Crystal	Symmetry	Theory	Mean distance from the Pt site to its 8 nearest neighbours [Å]
PtAuSn6Bi2	C2, No. 5	PBEsol	2.830
Pt3Co2Al5	C2/m, No. 12	PBE	2.631